[optB86b-vdW+U] Mg2ZnSn3O6 (space group Fmm2) (remark: doubtful: it includes the strain energy of another functional's geometry): ΔE_mix vs. I4mm MgSnO2 and I4mm ZnSnO2 = 6.724 meV atom⁻¹